HSE06+D3(BJ) predicts that Y2GeBr2 [R-3m] has a calculated minimum vertical band gap of 1.029 eV and a mh* (harmonic average over directions) of 0.491 mₑ.

r²SCAN+rVV10 gives NiPt2Pd [No. 123] a volume per atom of 14 Å³ per atom.

SCAN predicts that Mg2SeTe [No. 160] (remark: doubtful: it includes the strain energy of another functional's geometry) has an E_form of -1.2 eV/atom.

optB88-vdW predicts that Sn2Ge7Si3 [P3m1] has an E_form of 0.1 eV/atom.

r2SCAN gives cubic perovskite CsYbCl3 (+2.4% strain applied along the [110] axis) a lowest ω_opt(Γ) (< 0 if imaginary) of 37.40 cm-1.

r²SCAN+rVV10 gives ZrVSe3Te [No. 156] a crystallographic density Dx of 5.684 g/cm^3, a mean nearest-neighbor separation of 2.633 Å, a unit-cell edge length a of 3.692 Å, a c of 12.54 Å and an average distance from the V site to its 6 nearest neighbors of 2.638 Å.

MACE-MPA-0 (machine-learned potential) gives VTiSiC3 [No. 156] a B0 of 142 GPa.

PBEsol predicts that SnNbAsO6 [No. 149] has a mh* (harmonic average over directions) of 1.383 mₑ.